DFT results

amorphous InGaZnO4 of low density (5.24 g/cm³), O atom (of a hydroxyl; neighbours In at 2.20 Å (which has 6 O), In at 2.22 Å (6 O), In at 2.22 Å (6 O); H at 0.982 Å; 0.98 Å from the defect) at interstitial H (charge +1; as a hydroxyl; nearest metals Zn at 2.4 Å, Zn at 2.4 Å, In at 2.7 Å, In at 2.7 Å and In at 2.7 Å), 1 eV broadening, energy scale calibrated to ZnO's measured peak; r2SCAN with a full core hole (remark: not checked against measurements; a learned potential made the glass); absolute height of the 1st of 2 peaks in the oxygen K-edge absorption spectrum 0.88 Mb; O K-edge XANES peak height (absolute cross section, 2nd of 2 peaks) 1.47 Mb